elementary step RhCl(PF3)2* → RhCl(PF3)* + PF3* over Rh(211) in the presence of 7.3 preadsorbed CO species per nm², supercell area of 1.78 nm² by harmonic transition-state theory on r2SCAN+rVV10//rev-vdW-DF2 (remark: the same calculation in rev-vdW-DF2 missed its lab check on clean surfaces' barriers; the slab's lower magnetic state isn't used; may be too fast, as any rise to the separated fragments isn't counted) → log10 of the probability of reaction per impinging gas molecule at 300 °C, provided the layer does not block it 0.0
HCOOH* → COOH* + H* on Ru(10-15) with 2.4 Me-amd per nm², 1.69 nm² cell, Me-amd: N,N'-dimethylacetamidinate by harmonic transition-state theory on rev-vdW-DF2 (remark: this method missed its lab check on clean surfaces' barriers; any barrier to entering the layer is left out; no saddle, as the path falls straight to the products) → log10 of the probability of reaction per impinging gas molecule at 300 °C, provided the layer does not block it 0.0
dissociation of adsorbed Mo(CH<sub>2</sub>CHCH<sub>2</sub>)<sub>4</sub> into adsorbed Mo(CH<sub>2</sub>CHCH<sub>2</sub>)<sub>3</sub>(CH<sub>2</sub>CHCH) and H on NH-precovered Mo(110) (9.1 NH per nm²), 1.75 nm² cell by harmonic transition-state theory on r2SCAN+rVV10//rev-vdW-DF2 (remark: the same calculation in rev-vdW-DF2 missed its lab check on clean surfaces' barriers; the layer has a lower arrangement that the search missed; the layer rearranges into a higher form than its reference, and a lower one may exist; a lower path may have been missed; any barrier to entering the layer is left out; may be too fast, as any rise to the separated fragments isn't counted) → log10 of the probability of reaction per impinging gas molecule at 300 °C, provided the layer does not block it 0.0
reaction Ir(MeCp)(cod)* → Ir(cod)* + (MeCp)* on Ir(111) precovered with 7.4 O per nm², 1.61 nm² cell, cod: 1,5-cyclooctadiene by harmonic transition-state theory on optB88-vdW//rev-vdW-DF2 (remark: the same calculation in rev-vdW-DF2 missed its lab check on clean surfaces' barriers; any barrier to entering the layer is left out; DFT didn't follow the whole path; may be too fast, as any rise to the separated fragments isn't counted) → log10 of the probability of reaction per impinging gas molecule at 300 °C, provided the layer does not block it -3.4